Relaxed structures from a DFT study of the P vacancy at the P core of the perfect 60° dislocation in InP (F-43m)

They can include metastable forms and reference structures, such as a clean host or a free molecule. Learned potentials proposed many of the starting structures, and made any amorphous part.

The defect in the dipole's cell (In288P287, charge +1), relaxed in r2SCAN:
575
Lattice="19.6787 -20.5315 -0.9592 23.5939 20.5315 0.4259 0 0 16.707" pbc="T T T"
P 25.762 -0.481 -0.31
P 23.936 -3.862 -0.029
In 19.067 -2.979 -0.03
In 26.347 -3 -0.028
P 21.713 -7.268 0.136
In 24.121 -6.426 0.114
P 16.716 -3.868 0.076
P 31.571 -3.575 0.108
In 12.01 -3.239 0.074
P 21.52 -17.549 0.2
In 23.982 -16.693 0.222
P 24.142 -14.121 0.236
P 26.647 -10.714 0.221
In 21.78 -9.832 0.207
In 29.071 -9.817 0.249
P 29.086 -7.203 0.162
In 16.904 -6.42 0.205
In 31.512 -6.232 0.21
In 16.816 -16.695 0.255
P 16.954 -14.14 0.321
In 19.348 -13.253 0.255
In 26.594 -13.31 0.276
P 19.379 -10.693 0.253
In 14.628 -9.879 0.385
P 14.56 -7.348 0.399
In 34.201 -2.893 0.41
P 12.236 -10.701 0.525
In 9.819 -6.557 0.592
P 42.134 -0.475 0.567
In 37.477 0.437 0.605
P 7.416 -7.317 0.713
P 9.747 -4.041 0.722
P 35.004 -0.417 0.689
P 38.004 2.96 0.756
In 5.272 -2.944 0.883
In 33.451 4.064 0.933
In 35.854 7.31 0.877
P 5.962 -0.477 0.996
P 33.44 6.571 0.989
In 1.315 0.45 1.099
P 31.093 3.18 1.067
In 31.02 10.696 1.074
In 28.665 7.353 1.164
P 28.625 9.878 1.186
P 9.234 2.554 1.316
P 11.763 6.213 1.328
P 26.317 6.419 1.304
P 14.2 9.811 1.287
P 21.482 9.808 1.344
In 16.638 10.668 1.342
In 23.879 10.683 1.299
P 23.93 13.236 1.325
P 16.715 13.251 1.334
In 26.32 14.135 1.265
P 26.481 16.679 1.345
In 11.735 3.562 1.445
In 26.454 3.876 1.365
P 19.122 6.39 1.409
In 14.179 7.196 1.372
In 21.527 7.249 1.382
In 19.163 14.091 1.363
P 19.388 16.653 1.424
In 21.848 17.539 1.421
In 8.588 -0.14 1.482
P 16.872 2.971 1.509
P 24.113 2.955 1.49
In 19.285 3.829 1.511
P 14.82 -0.477 1.678
P 29.32 -0.425 1.736
In 17.226 0.42 1.697
In 24.535 0.424 1.745
P 22.17 -0.469 1.776
In 22.67 -2.998 2.034
In 31.424 0.856 2.023
P 20.284 -3.853 2.074
P 27.678 -3.814 2.095
In 15.444 -2.98 2.104
In 30.119 -2.9 2.136
P 25.377 -7.268 2.214
In 20.491 -6.408 2.216
In 27.795 -6.393 2.233
P 17.945 -17.581 2.334
In 20.366 -16.676 2.297
P 20.528 -14.114 2.337
In 22.947 -13.253 2.319
P 22.995 -10.685 2.297
In 18.192 -9.825 2.343
In 25.42 -9.847 2.297
P 18.109 -7.273 2.289
P 32.726 -7.164 2.323
P 13.121 -3.867 2.32
In 15.81 -13.25 2.419
P 30.275 -10.73 2.352
In 13.319 -6.409 2.437
P 15.816 -10.712 2.455
In 35.199 -6.387 2.46
P 35.388 -3.81 2.505
In 11.032 -9.85 2.614
In 37.908 -2.991 2.56
P 10.979 -7.327 2.683
In 8.657 -2.753 2.709
P 38.57 -0.486 2.687
In 41.028 0.42 2.668
In 6.275 -6.415 2.811
In 34.052 0.682 2.817
P 6.375 -3.901 2.909
In 36.951 3.926 2.858
P 37.011 6.455 2.949
P 34.56 3.165 2.999
In 32.261 7.391 3.09
P 2.486 -0.45 3.155
In 5.01 0.366 3.21
In 29.92 4.052 3.167
P 29.873 6.562 3.241
P 32.216 9.906 3.152
P 5.505 2.931 3.25
In 8.025 3.676 3.292
P 8.127 6.289 3.318
In 27.446 10.727 3.286
P 27.478 13.261 3.332
In 10.56 7.186 3.38
In 25.12 7.279 3.396
P 17.869 9.826 3.435
P 25.07 9.827 3.378
In 13.002 10.745 3.357
In 20.29 10.675 3.435
P 20.36 13.237 3.448
In 22.778 14.111 3.427
P 13.198 2.922 3.534
P 27.651 3.01 3.46
P 15.477 6.406 3.472
P 22.741 6.393 3.473
In 17.9 7.258 3.488
P 23 16.665 3.498
In 25.422 17.583 3.467
P 20.525 2.968 3.62
In 15.612 3.834 3.575
In 22.907 3.84 3.567
P 11.29 -0.604 3.667
P 18.524 -0.446 3.818
In 13.603 0.378 3.791
In 20.912 0.424 3.818
In 28.079 0.5 3.785
P 25.762 -0.475 3.867
P 23.935 -3.857 4.145
In 19.028 -2.97 4.125
In 26.346 -2.994 4.147
P 16.672 -3.859 4.199
P 21.714 -7.264 4.309
P 29.089 -7.2 4.34
In 24.122 -6.421 4.288
P 31.572 -3.572 4.284
P 21.54 -17.552 4.372
In 16.814 -16.692 4.428
In 24.006 -16.692 4.367
P 24.15 -14.121 4.403
In 26.6 -13.311 4.429
In 19.349 -13.247 4.426
P 19.383 -10.688 4.425
P 26.653 -10.714 4.39
In 21.783 -9.827 4.379
In 29.075 -9.814 4.427
In 16.891 -6.405 4.362
In 31.514 -6.228 4.388
In 11.957 -2.949 4.445
P 16.958 -14.139 4.492
In 14.611 -9.827 4.524
P 14.527 -7.288 4.497
In 34.2 -2.891 4.586
P 12.23 -10.676 4.676
In 9.749 -6.415 4.735
P 42.172 -0.473 4.741
P 9.655 -3.88 4.778
In 37.473 0.439 4.778
P 7.392 -7.29 4.896
P 35.002 -0.415 4.863
P 38.004 2.96 4.931
In 5.368 -2.897 5.017
In 35.852 7.332 5.043
In 33.451 4.073 5.107
P 6.345 -0.536 5.173
P 31.095 3.184 5.241
P 33.441 6.581 5.16
In 1.372 0.437 5.255
In 28.667 7.364 5.342
In 31.019 10.722 5.254
In 9.838 0.479 5.405
P 9.381 2.973 5.428
P 28.627 9.89 5.364
In 26.35 14.15 5.438
In 26.453 3.88 5.542
P 11.818 6.365 5.503
P 26.319 6.425 5.481
In 14.238 7.268 5.547
P 21.492 9.818 5.521
P 14.225 9.865 5.465
In 16.662 10.696 5.52
In 23.891 10.694 5.474
P 23.956 13.248 5.503
P 16.73 13.273 5.512
In 19.178 14.103 5.541
P 26.565 16.69 5.525
In 11.896 3.783 5.569
P 19.131 6.404 5.587
In 21.535 7.26 5.56
P 19.405 16.663 5.603
In 21.868 17.545 5.598
P 16.889 2.979 5.692
P 24.112 2.958 5.668
In 19.294 3.845 5.694
P 14.976 -0.497 5.859
P 22.152 -0.465 5.945
P 29.321 -0.421 5.91
In 17.325 0.438 5.902
In 24.522 0.424 5.917
P 20.267 -3.85 6.227
In 22.657 -2.996 6.202
In 31.424 0.861 6.205
P 27.679 -3.81 6.27
In 15.475 -3.004 6.282
In 30.119 -2.896 6.312
P 18.099 -7.268 6.448
P 25.378 -7.264 6.386
In 20.483 -6.405 6.384
In 27.796 -6.388 6.41
P 17.948 -17.58 6.502
In 20.368 -16.669 6.453
P 20.53 -14.109 6.505
In 22.948 -13.247 6.483
P 22.997 -10.681 6.467
P 30.279 -10.715 6.539
In 18.189 -9.821 6.51
In 25.42 -9.841 6.465
P 32.728 -7.157 6.503
P 13.156 -3.923 6.495
In 15.807 -13.238 6.578
P 15.807 -10.697 6.59
In 13.324 -6.455 6.585
In 35.201 -6.383 6.638
P 35.387 -3.806 6.681
In 37.905 -2.988 6.731
In 11.021 -9.83 6.758
P 10.953 -7.303 6.787
In 41.025 0.423 6.821
P 38.568 -0.483 6.856
In 6.279 -6.41 7.014
In 8.761 -3.082 7.021
In 34.054 0.685 6.99
In 36.951 3.932 7.028
P 6.372 -3.875 7.117
P 37.01 6.462 7.11
In 5.119 0.372 7.209
P 34.562 3.168 7.17
P 2.564 -0.448 7.314
In 29.919 4.051 7.341
In 32.261 7.389 7.263
P 32.213 9.904 7.324
P 5.533 2.942 7.4
P 29.872 6.561 7.416
In 8.026 3.745 7.5
P 8.128 6.341 7.495
In 27.45 10.733 7.466
In 13.006 10.755 7.541
P 27.483 13.27 7.522
P 9.689 -0.703 7.644
P 27.65 3.009 7.636
In 10.57 7.204 7.583
In 25.121 7.283 7.574
P 17.869 9.82 7.613
P 25.073 9.832 7.557
In 20.291 10.674 7.612
P 20.369 13.238 7.624
In 22.788 14.115 7.599
In 25.463 17.589 7.622
P 13.17 2.864 7.678
In 22.907 3.843 7.746
P 15.471 6.384 7.651
P 22.742 6.396 7.652
In 17.894 7.247 7.669
P 23.031 16.669 7.67
P 20.528 2.966 7.801
In 15.589 3.802 7.752
In 13.644 0.296 7.86
P 18.552 -0.451 8.034
P 25.758 -0.476 8.038
In 20.931 0.425 8.015
In 28.076 0.497 7.959
P 23.932 -3.862 8.312
In 19.046 -2.98 8.3
In 26.342 -2.996 8.321
P 16.692 -3.876 8.382
P 21.535 -17.544 8.532
In 23.996 -16.683 8.511
P 21.71 -7.265 8.477
P 29.087 -7.192 8.519
In 16.896 -6.423 8.537
In 24.121 -6.427 8.463
P 31.571 -3.569 8.461
In 16.816 -16.688 8.594
P 24.146 -14.112 8.568
In 26.586 -13.275 8.603
In 19.35 -13.248 8.597
P 19.38 -10.689 8.593
P 26.647 -10.688 8.568
In 21.782 -9.828 8.552
In 29.075 -9.802 8.609
P 14.54 -7.336 8.644
In 31.514 -6.224 8.567
P 16.956 -14.134 8.653
In 14.619 -9.868 8.685
In 12.1 -3.196 8.693
P 12.223 -10.682 8.821
In 34.199 -2.889 8.761
P 11.56 -0.735 8.798
In 9.804 -6.593 8.947
P 42.16 -0.472 8.893
In 37.473 0.443 8.949
P 35.001 -0.413 9.037
P 7.4 -7.328 9.079
P 9.788 -4.096 9.079
P 38.004 2.965 9.102
In 5.372 -2.945 9.243
In 35.849 7.326 9.205
In 33.451 4.066 9.28
P 33.44 6.573 9.332
In 1.351 0.451 9.366
P 31.095 3.177 9.413
In 31.01 10.687 9.432
P 6.091 -0.452 9.456
In 28.662 7.35 9.519
P 28.616 9.874 9.543
In 8.59 0.425 9.642
P 9.24 2.911 9.643
P 14.21 9.828 9.642
In 26.342 14.15 9.623
In 11.815 3.613 9.732
In 26.452 3.875 9.719
P 11.785 6.253 9.679
P 26.314 6.419 9.658
In 14.198 7.218 9.718
In 21.527 7.252 9.737
P 21.487 9.812 9.7
In 16.647 10.677 9.695
In 23.886 10.691 9.652
P 23.949 13.246 9.683
P 16.723 13.259 9.687
In 19.171 14.095 9.713
P 26.553 16.698 9.715
P 24.112 2.954 9.846
P 19.122 6.389 9.767
P 19.398 16.658 9.771
In 21.86 17.544 9.753
P 16.869 2.954 9.873
In 19.28 3.827 9.871
P 14.923 -0.54 10.068
P 22.173 -0.471 10.129
P 29.317 -0.425 10.085
In 17.287 0.409 10.093
In 24.536 0.423 10.098
P 20.283 -3.859 10.404
P 27.674 -3.813 10.446
In 22.67 -3.003 10.378
In 31.425 0.852 10.369
In 15.537 -3.022 10.486
In 30.116 -2.9 10.49
In 20.369 -16.67 10.627
P 22.991 -10.682 10.645
P 18.105 -7.283 10.623
P 25.374 -7.27 10.568
In 20.489 -6.414 10.56
In 27.791 -6.391 10.59
P 17.946 -17.574 10.675
P 20.528 -14.109 10.682
In 22.948 -13.25 10.66
P 30.276 -10.731 10.71
In 25.418 -9.851 10.658
In 18.19 -9.835 10.685
P 32.725 -7.166 10.677
P 13.286 -4.093 10.721
In 15.81 -13.259 10.752
P 15.811 -10.722 10.761
In 13.382 -6.609 10.783
In 35.197 -6.389 10.812
In 11.04 -9.93 10.949
P 35.385 -3.81 10.855
In 37.903 -2.989 10.902
P 11.002 -7.419 11.003
P 38.567 -0.483 11.026
In 41.024 0.428 10.984
In 6.278 -6.454 11.19
In 8.794 -3.208 11.247
In 34.054 0.681 11.168
In 36.95 3.93 11.202
P 6.385 -3.915 11.317
P 34.56 3.164 11.347
P 37.005 6.46 11.281
In 32.256 7.361 11.439
P 2.405 -0.432 11.487
In 4.845 0.482 11.461
In 29.918 4.035 11.517
P 32.211 9.872 11.5
P 5.472 2.995 11.587
P 29.866 6.543 11.592
In 27.441 10.72 11.643
In 7.967 3.822 11.694
P 8.101 6.39 11.677
In 10.565 7.184 11.743
P 25.064 9.825 11.735
In 13.001 10.743 11.714
P 27.474 13.258 11.7
P 27.647 3 11.811
P 15.449 6.362 11.826
P 22.736 6.391 11.828
In 17.877 7.231 11.844
In 25.116 7.276 11.75
P 17.856 9.805 11.789
In 20.278 10.663 11.788
P 20.352 13.227 11.8
In 22.768 14.106 11.775
P 22.986 16.663 11.841
In 25.402 17.581 11.794
P 9.564 -0.785 11.866
P 13.13 2.83 11.882
In 15.569 3.784 11.931
In 22.903 3.839 11.922
P 20.522 2.961 11.977
In 13.688 0.32 12.118
In 28.079 0.49 12.139
P 18.566 -0.464 12.202
P 25.761 -0.48 12.221
In 20.94 0.423 12.188
P 23.931 -3.864 12.496
In 19.087 -2.986 12.486
In 26.343 -3 12.5
In 24.116 -6.428 12.643
P 16.746 -3.898 12.572
P 31.57 -3.576 12.637
P 21.516 -17.54 12.72
In 23.972 -16.663 12.725
In 21.777 -9.835 12.734
P 21.706 -7.27 12.66
P 29.086 -7.207 12.695
In 16.921 -6.447 12.723
In 31.511 -6.234 12.743
In 16.816 -16.691 12.776
P 16.95 -14.135 12.841
P 24.137 -14.1 12.761
In 19.348 -13.253 12.778
In 26.594 -13.311 12.833
P 19.373 -10.692 12.777
P 26.647 -10.714 12.762
In 29.072 -9.822 12.788
In 12.118 -3.445 12.84
In 14.64 -9.931 12.878
P 14.587 -7.409 12.855
In 34.201 -2.893 12.938
P 11.528 -0.936 12.921
P 12.237 -10.718 13.03
In 9.806 -6.708 13.131
P 42.112 -0.472 13.078
In 37.481 0.441 13.126
P 35.006 -0.416 13.214
P 7.387 -7.371 13.256
P 9.789 -4.22 13.289
P 38.003 2.965 13.279
In 5.302 -2.956 13.397
In 35.854 7.295 13.396
In 33.45 4.057 13.46
P 33.438 6.562 13.514
P 5.872 -0.435 13.58
In 1.28 0.467 13.582
P 31.094 3.17 13.593
In 31.002 10.648 13.606
In 8.29 0.429 13.712
In 28.656 7.333 13.694
P 28.605 9.854 13.718
P 9.168 2.87 13.78
P 26.307 6.408 13.834
P 14.2 9.814 13.817
In 23.877 10.684 13.829
In 26.325 14.139 13.797
In 11.748 3.607 13.918
In 26.45 3.866 13.894
P 11.761 6.241 13.853
P 19.114 6.386 13.942
In 14.18 7.202 13.896
In 21.521 7.247 13.914
P 21.478 9.806 13.876
In 16.637 10.666 13.872
P 16.713 13.249 13.863
P 23.933 13.239 13.857
In 19.159 14.089 13.89
P 19.38 16.652 13.948
P 26.497 16.69 13.876
In 21.835 17.54 13.936
P 24.109 2.948 14.02
In 19.273 3.826 14.046
P 16.859 2.951 14.051
P 14.97 -0.546 14.244
P 22.165 -0.473 14.311
P 29.32 -0.428 14.265
In 17.327 0.415 14.259
In 24.531 0.418 14.277
P 20.287 -3.859 14.604
P 27.676 -3.815 14.624
In 15.574 -3.036 14.65
In 22.673 -3.002 14.565
In 31.429 0.847 14.55
P 25.373 -7.268 14.745
In 20.491 -6.415 14.748
In 30.118 -2.903 14.666
In 20.362 -16.673 14.823
P 22.99 -10.684 14.828
In 25.414 -9.846 14.834
P 18.107 -7.281 14.826
In 27.792 -6.394 14.763
P 17.94 -17.578 14.86
P 20.523 -14.112 14.865
In 15.811 -13.257 14.949
In 22.942 -13.253 14.856
P 30.27 -10.755 14.889
In 18.189 -9.834 14.875
P 32.721 -7.176 14.854
P 13.358 -4.165 14.883
P 15.809 -10.717 14.984
In 13.405 -6.674 14.974
In 35.192 -6.394 14.99
P 35.382 -3.814 15.034
In 11.04 -9.937 15.148
In 37.9 -2.992 15.087
P 11.011 -7.427 15.213
P 38.562 -0.485 15.212
In 41.018 0.424 15.189
In 8.662 -3.218 15.342
P 11.412 -0.916 15.273
In 34.058 0.679 15.346
In 6.252 -6.472 15.354
In 36.953 3.923 15.387
P 6.281 -3.943 15.469
P 34.56 3.163 15.529
P 37.009 6.453 15.476
In 32.255 7.358 15.62
P 9.3 -0.743 15.712
P 2.365 -0.44 15.673
In 4.8 0.473 15.7
In 29.918 4.035 15.695
P 32.211 9.869 15.681
P 5.46 2.972 15.777
P 29.866 6.543 15.77
In 27.434 10.707 15.819
In 8 3.639 15.949
P 8.113 6.265 15.887
In 10.547 7.152 15.935
In 25.115 7.27 15.927
P 25.058 9.816 15.91
In 12.994 10.73 15.891
P 27.453 13.241 15.871
P 27.647 3 15.989
P 15.446 6.368 16.002
P 22.736 6.387 16.003
In 17.876 7.232 16.022
P 17.853 9.804 15.966
In 20.275 10.661 15.966
P 20.345 13.225 15.976
In 22.761 14.102 15.953
P 22.969 16.658 16.018
In 25.382 17.576 15.979
P 13.105 2.882 16.064
P 20.524 2.961 16.148
In 15.563 3.794 16.113
In 22.905 3.836 16.096
In 13.598 0.373 16.19
In 28.08 0.491 16.315
P 18.549 -0.456 16.389
In 20.929 0.423 16.369
